Q: What does r2SCAN+rVV10 give for O$_6$Os$_2$Sb [P$\bar{3}$1m]?
A: The total magnetic moment per atom is 0.00 μ_B/atom.

Q: What does r2SCAN+rVV10 give for BiTe$_2$ [C2/m]?
A: The total magnetic moment per atom is 0.00 μ_B/atom.

Q: What does DFT-PBEsol give for Co$_2$NbSn$_2$Ti [P$\bar{4}$m2]?
A: The total magnetic moment per atom is 0.00 μ_B/atom.

Task: estimate the r2SCAN+rVV10 result for BrOTl$_3$ [Pm$\bar{3}$m].
Answer: total magnetic moment per atom 0.00 μ_B/atom

Q: What does DFT-HSE06 give for sodium tetrahydroaluminate [I4$_1$/a]?
A: The total magnetic moment per atom is 0.00 μ_B/atom.

Q: What does DFT-r2SCAN give for YbB6 [Pm-3m]?
A: The total magnetic moment per atom is 0.00 μ_B/atom.

Q: What does r2SCAN+U give for FeFrMo$_2$O$_8$ [P$\bar{3}$]?
A: The total magnetic moment per atom is 0.00 μ_B/atom.

Q: What does DFT-r2SCAN give for GdLuO$_2$Se [Cmce]?
A: The total magnetic moment per atom is 0.00 μ_B/atom.

Q: What does DFT-r2SCAN give for HO$_{10}$Ru$_3$Sr$_2$ [Cm]?
A: The total magnetic moment per atom is 0.19 μ_B/atom.

Q: What does r2SCAN+U+rVV10 give for Br$_5$HTl$_2$V$_2$ [C2/m]?
A: The total magnetic moment per atom is 0.00 μ_B/atom.

Q: What does r2SCAN+rVV10 give for magnesium diiodide [I$\bar{4}$2d]?
A: The total magnetic moment per atom is 0.00 μ_B/atom.

Q: What does DFT-PBE give for AgLuSn [P$\bar{6}$2m]?
A: The total magnetic moment per atom is 0.00 μ_B/atom.